Task: estimate the TM result for the (11-20) face of ZrAuIn (P63mc, No. 186) (9.1-Å-thick slab).
Answer: work function 4.41 eV

Q: What does rev-vdW-DF2 give for P incorporated on the C sublattice (next to 6 Ta) in Ta2Nb3C2N3 (P3m1, No. 156) (1/8 substitution)?
A: The density of states within about 0.4 eV of the Fermi level is 0.438 states/eV per atom.

Q: What does PBEsol give for HfTa5Ag2 (P-4m2, No. 115)?
A: The volume is 17.8 Å³/atom.

Q: What does rVV10 give for Al5GaTe6 (Cm, No. 8) (remark: doubtful: it relaxed to a cell whose proportions differ from the given one's by over 8%)?
A: The mean electron effective mass is 0.27 m_e.

Q: What does LDA give for Ga incorporated on the Zn sublattice (next to 3 Se and 1 Te) in ordered ZnSe0.8Te0.2 (Cm, No. 8) (1/15 substitution) (remark: doubtful: it includes the strain energy of another functional's geometry)?
A: The substitution energy is 1.24 eV.

Task: estimate the r2SCAN-L result for TiSe (P-6m2, No. 187).
Answer: density of states within about 0.2 eV of the Fermi level 0.214 states/eV per atom and mean Fermi velocity 2.193 10⁵ m/s

Task: estimate the WC result for Mg3WRh4 (I4/mmm) (remark: doubtful: it includes the strain energy of another functional's geometry).
Answer: formation energy -0.43 eV/atom

Task: estimate the PBEsol result for the (101) face of Ca4InSb (P4/mmm, No. 123) (4.3-Å-thick slab).
Answer: surface energy 0.48 J/m2

Q: What does r2SCAN give for a nanosheet of β-H2CoO2 (2-layer)?
A: The density of states within about 0.2 eV of the Fermi level is 1.003 states/eV per atom, the spin polarisation near the Fermi level is -100 % and the largest spin moment on one atom is 2.707 μB.

Q: What does r2SCAN give for a neutral Sn vacancy (site 1 of 2) in Cd3ZnSn2O8 (Pm) (28-atom cell, from the pure elements)?
A: The formation energy is 11.07 eV.

Q: What does N12-SX give for a neutral vacancy on the Zr sublattice in a sheet of Hf2ZrS4Se2 (36 atoms per supercell) (remark: doubtful: a hybrid seldom loses a moment, so this one has probably kept a false state from its start)?
A: The calculated widest gap near the Fermi level is 1.233 eV, the net spin moment of the cell is 0.000 μB and the largest spin moment on one atom is 0.241 μB.

Q: What does r2SCAN+rVV10 give for the (100) surface of Ti3In (Pmmn) (11.8 Å film)?
A: The density of states within about 0.2 eV of the Fermi level is 1.085 states/eV per atom.

Q: What does AM05 give for the (110) face of Hf2NiAg3 (P4mm, No. 99) (7.2-Å-thick slab) (remark: doubtful: it includes the strain energy of another functional's geometry)?
A: The surface energy is 1.72 J/m2.

Task: estimate the r2SCAN result for a neutral Pd self-interstitial in BaPdSn3 (I4mm, No. 107) (25 atoms per supercell).
Answer: density of states within about 0.4 eV of the Fermi level 0.315 states/eV per atom

Task: estimate the LDA result for the (100) face of KCuFCl2 (I4/mcm, No. 140) (13.9-Å-thick slab).
Answer: calculated band gap 0.00 eV

Task: estimate the r2SCAN+rVV10 result for Au incorporated on the Ti sublattice in 1T-TiTe2 (1/9 substitution).
Answer: substitution energy 3.15 eV